We ran RPBE on fluorite-type AuIn2 (+3% biaxial strain in (111), no Poisson relaxation) (remark: without LO-TO splitting) and found that its top optical phonon is 99 cm⁻¹.
We ran r²SCAN on hexagonal RuAu (P-6m2) (remark: without LO-TO splitting) and found that its top optical phonon is 201 cm⁻¹.
We ran PET-OMAD-S (machine-learned potential) on CsCl-type CaHg (remark: without LO-TO splitting) and found that its top optical phonon is 130 cm⁻¹.
We ran r²SCAN on tetragonal LaRuC (P4/nmm) (remark: without LO-TO splitting) and found that its top optical phonon is 477 cm⁻¹.